With r2SCAN+rVV10, we obtain for TaO4Cl (Pc) a density ρ of 5.41 g/cm^3, an E_hull (compound itself excluded from the hull) of 241 meV per atom and an atomisation energy per atom of 5.14 eV/atom.
Calculations on HgCrF8 (R-3) with r2SCAN+rVV10 yield a density ρ of 4.96 g/cm^3, an E_hull (compound itself excluded from the hull) of 78 meV per atom and an atomisation energy per atom of 3.10 eV/atom.
Calculations on NiGeSe (P2_13) with DFT (r2SCAN) yield a density ρ of 7.15 g/cm^3, an atomisation energy per atom of 3.98 eV/atom and a density of states at the Fermi level of 0.115 per eV per atom.
Calculations on Tl2Se2Br (I4/mmm) with r2SCAN+rVV10 yield a density ρ of 7.46 g/cm^3, an E_hull (compound itself excluded from the hull) of 62 meV per atom, an atomisation energy per atom of 2.79 eV/atom and a density of states at the Fermi level of 0.18 per eV per atom.
With r2SCAN+D4, we obtain for RhTe3 (Pnnm) a density ρ of 7.63 g/cm^3, an E_hull (compound itself excluded from the hull) of 38 meV per atom and a density of states at the Fermi level of 0.50 per eV per atom.
Calculations on Pb2HgPd5Mg2 (R3m) with DFT (r2SCAN) yield a density ρ of 11.18 g/cm^3, an atomisation energy per atom of 3.42 eV/atom and a density of states at the Fermi level of 0.395 per eV per atom.
With DFT (r2SCAN), we obtain for GaRbGe2O6 (C222_1) a density ρ of 3.84 g/cm^3, an E_hull (compound itself excluded from the hull) of 58 meV per atom and an atomisation energy per atom of 4.75 eV/atom.
With DFT (r2SCAN), we obtain for Ni2LaSb2 (I4/mmm) a density ρ of 8.05 g/cm^3, an E_hull (compound itself excluded from the hull) of 45 meV per atom, an atomisation energy per atom of 4.36 eV/atom and a density of states at the Fermi level of 0.40 per eV per atom.
Calculations on Pb2GeF8 (C2/m) with DFT (r2SCAN) yield a density ρ of 6.18 g/cm^3, an E_hull (compound itself excluded from the hull) of 9 meV per atom and an atomisation energy per atom of 4.12 eV/atom.
Calculations on nickel(IV) oxide (Pnnm) with DFT (r2SCAN) yield a density ρ of 5.89 g/cm^3 and an atomisation energy per atom of 4.24 eV/atom.
With r2SCAN+rVV10, we obtain for LiAsTe2 (R-3m) a density ρ of 5.54 g/cm^3, an E_hull (compound itself excluded from the hull) of 56 meV per atom and an atomisation energy per atom of 2.81 eV/atom.
With r2SCAN+rVV10, we obtain for rhombohedral Sn2K2O3 (R-3m) a density ρ of 4.16 g/cm^3, an E_hull (compound itself excluded from the hull) of 8 meV per atom and an atomisation energy per atom of 4.10 eV/atom. Measurements on it find a density of 3.98 g/cm³ (rhombohedral).
With r2SCAN+rVV10, we obtain for L12 Al3Lu (Pm-3m) a density ρ of 5.95 g/cm^3, an E_hull (compound itself excluded from the hull) of -45 meV per atom, an atomisation energy per atom of 4.41 eV/atom and a density of states at the Fermi level of 0.27 per eV per atom.
Calculations on PdKCsC2 (P3m1) with DFT (r2SCAN) yield a density ρ of 3.71 g/cm^3, an E_hull (compound itself excluded from the hull) of 27 meV per atom and an atomisation energy per atom of 4.20 eV/atom.
Calculations on BiI3-type vanadium tribromide with r2SCAN+rVV10 yield a density ρ of 4.42 g/cm^3, an E_hull (compound itself excluded from the hull) of -49 meV per atom and an atomisation energy per atom of 3.51 eV/atom. In experiments on VBr3 (R-3), the density is 4.2 g/cm³ (BiI3 type, 298 K, pycnometer) and the cohesive energy is 3.36 eV per atom (heats of formation).
With DFT (PBE), we obtain for MgCu2Te2 (P-3m1) a density ρ of 6.06 g/cm^3, an E_hull (compound itself excluded from the hull) of 103 meV per atom and an atomisation energy per atom of 2.95 eV/atom.